Computed values

HfN2Nb (Imma), at 2.5 GPa
functional: PBE
density of states within about 0.4 eV of the Fermi energy: 0.360 states/eV per atom